Computed values

Task: estimate the r2SCAN+rVV10 result for silver scandium telluride (AgScTe2) (space group R-3m, rhombohedral).
Answer: calculated band-gap energy 0.6 eV